Simulation summary

Formula; Space group; Case; Method; Remark; Result
MgPd2; Pnma; r2SCAN structure, axes b < a < c; r2SCAN + SOC; -; ballistic-limit conductance per cross-sectional area, current crossing the (111) plane 0.395 ×10¹⁵ S/m²
LiTi3S6; P-3m1; r2SCAN structure; LAK; without dispersion, so weakly bound layers or chains may lie too far apart; "ballistic-limit conductance per cross-sectional area, current crossing the (0001) plane 0.0403 ×10¹⁵ S/m²; ballistic-limit conductance per cross-sectional area, current crossing the (10-10) plane 0.307 ×10¹⁵ S/m²; ballistic-limit conductance per cross-sectional area, current crossing the (11-20) plane 0.309 ×10¹⁵ S/m²; ballistic-limit conductance per cross-sectional area, current crossing the (10-11) plane 0.303 ×10¹⁵ S/m²"